When Al1 Cu2 In1 O4 (C2/m, #12) (+0.5% biaxial strain in the (010) plane) is calculated with PBE+U+D3 (remark: doubtful), the hole mass (harmonic mean over directions) is 2.622 m_e. When C6 Ge1 Si5 (P3m1, #156) is calculated with PBEsol, the hole mass (harmonic mean over directions) is 0.596 m_e. When ordered ZnSe0.2Te0.8 (R3m, #160) is calculated with PBE+D3, the hole mass (harmonic mean over directions) is 0.198 m_e. We ran r2SCAN+D4 on As2 Mg1 Si1 (Pna21, #33) and found that its hole mass (harmonic mean over directions) is 0.341 m_e.